Computed values

CuAgCdGeS2Se2 (space group C2, monoclinic) by DFT-HSE06 → enthalpy of mixing ΔH_mix from the Fmm2 end members Cu2CdGeS2Se2 and Ag2CdGeS2Se2 3.206 meV atom⁻¹